According to r2SCAN with HSE06 band edges, Cr$_{Zn}$ in clinopyroxene ZnSiO$_{3}$ (4e Wyckoff site, (x, y, z) = (0, 0.77, 0.25)) has a zero phonon line (hole capture at charge 0) of 3.36 eV, a relaxation energy (hole capture at charge 0) of 1.26 eV, a mean phonon energy (hole capture at charge 0) of 67 meV, a lower bound on the Huang Rhys factor (hole capture at charge 0) of 18.8, a classical barrier to nonradiative capture (hole capture at charge 0) of 0.88 eV and an emission peak if radiative (hole capture at charge 0) of 2.10 eV.
At the DFT-HSE06 level, Mo on Te's site in TeO3 in R-3c shows a transition level above valence band (+1/0) of 0.72 eV and a transition level below conduction band (+1/0) of 2.21 eV.